Computed values

At the r2SCAN meta-GGA level, Zr6IrSe2 (space group P-62m) shows an interband part of Im ε(ω) at a photon energy of 3 eV of 13 and an interband part of Im ε(ω) at a photon energy of 5 eV of 8.6.
At the r2SCAN meta-GGA level, YbRu2Si2 (space group I4/mmm) shows an interband part of Im ε(ω) at a photon energy of 0.5 eV of 66, an interband part of Im ε(ω) at a photon energy of 0.75 eV of 42, an interband part of Im ε(ω) at a photon energy of 1 eV of 27, an interband part of Im ε(ω) at a photon energy of 1.25 eV of 19, an interband part of Im ε(ω) at a photon energy of 1.5 eV of 14 and an interband part of Im ε(ω) at a photon energy of 2 eV of 14.
According to r2SCAN meta-GGA, Y$_5$RhPd$_2$ (space group Pbam, #55) has an interband part of Im ε(ω) at a photon energy of 3 eV of 10 and an interband part of Im ε(ω) at a photon energy of 5 eV of 5.9.
At the r2SCAN meta-GGA level, CaIrIn$_2$Ga$_2$ (space group Pmma, #51) shows an interband part of Im ε(ω) at a photon energy of 0.5 eV of 24, an interband part of Im ε(ω) at a photon energy of 0.75 eV of 16, an interband part of Im ε(ω) at a photon energy of 1 eV of 16, an interband part of Im ε(ω) at a photon energy of 1.25 eV of 17, an interband part of Im ε(ω) at a photon energy of 1.5 eV of 18 and an interband part of Im ε(ω) at a photon energy of 2 eV of 30.
According to r2SCAN meta-GGA, ScPdZn$_4$ (space group F$\bar{4}$3m, #216) has an interband part of Im ε(ω) at a photon energy of 0.5 eV of 17, an interband part of Im ε(ω) at a photon energy of 0.75 eV of 12, an interband part of Im ε(ω) at a photon energy of 1 eV of 24, an interband part of Im ε(ω) at a photon energy of 1.25 eV of 33, an interband part of Im ε(ω) at a photon energy of 1.5 eV of 38 and an interband part of Im ε(ω) at a photon energy of 2 eV of 28.
According to r2SCAN meta-GGA, La$_2$Au$_4$Al$_3$Ge (space group P$\bar{4}$m2, #115) has an interband part of Im ε(ω) at a photon energy of 3 eV of 7.9 and an interband part of Im ε(ω) at a photon energy of 5 eV of 7.4.
At the r2SCAN meta-GGA level, Nd$_{12}$Re$_5$C$_{15}$ (space group P$\bar{6}$2m, #189) shows an interband part of Im ε(ω) at a photon energy of 0.5 eV of 13, an interband part of Im ε(ω) at a photon energy of 0.75 eV of 12, an interband part of Im ε(ω) at a photon energy of 1 eV of 11, an interband part of Im ε(ω) at a photon energy of 1.25 eV of 13, an interband part of Im ε(ω) at a photon energy of 1.5 eV of 16 and an interband part of Im ε(ω) at a photon energy of 2 eV of 14.
At the r2SCAN+rVV10 level, Fr$_2$Rb$_2$CuO$_2$ (space group C2/m, #12) shows an interband part of Im ε(ω) at a photon energy of 0.5 eV of 7.6, an interband part of Im ε(ω) at a photon energy of 0.75 eV of 1.8, an interband part of Im ε(ω) at a photon energy of 1 eV of 4.4, an interband part of Im ε(ω) at a photon energy of 1.25 eV of 2.1, an interband part of Im ε(ω) at a photon energy of 1.5 eV of 1.2 and an interband part of Im ε(ω) at a photon energy of 2 eV of 0.89.